Calculated properties

| formula | space group | case | functional | result |
|---|---|---|---|---|
| tetragonal Mg5LaAg4 | P4/mmm | - | PET-MAD-S 1.6 (machine-learned potential) | volume 20 Å³ per atom |
| tetragonal CuAlTe2 (copper aluminium ditelluride) | I-42d | nickel on the copper site (Ni_{Cu}), 1 in 8 | r²SCAN+rVV10 | net spin moment of the cell 1 μB |